Simulation summary

DFT (r2SCAN) predicts that an O atom (bonded to 2 In and 1 Ga; 3.49 Å from the defect) at an O vacancy (charge 0; the missing O was bonded to 2 In and 1 Ga; nearest metals In at 1.7 Å, In at 1.8 Å, Ga at 2.2 Å, Ga at 2.9 Å and In at 3.4 Å) in InGaZnO4 in a low-density amorphous state at 5.24 g/cm³ (remark: not checked against measurements; a learned potential made the glass; with the core hole its sign may differ) has an initial-state O 1s core-level shift (CLS) from the mean O binding energy in the defect-free film of -0.63 eV and an O 1s binding energy shift without final-state effects, relative to the same atom in the absence of the defect of -0.50 eV.